Computed values

DFT-r2SCAN gives an O atom (bonded to 2 In and 1 Ga; 3.85 Å from the defect) at an O vacancy holding one H (charge +1; as H on metal; the missing O was bonded to 2 Ga and 1 Zn; nearest metals Zn at 2.0 Å, Ga at 2.5 Å, Ga at 3.3 Å, In at 3.6 Å and In at 3.7 Å) in amorphous InGaZnO4 of low density (4.75 g/cm³) (remark: not checked against measurements; a learned potential made the glass; includes a lasting rearrangement of the glass; without the cell's charged background, about 0.2 eV higher per unit of positive charge; with the core hole its sign may differ) an initial-state O 1s binding energy relative to the average for oxygen in the defect-free film of -0.39 eV and an initial-state contribution to the O 1s binding energy shift, referenced to the same atom with no defect present of 0.06 eV.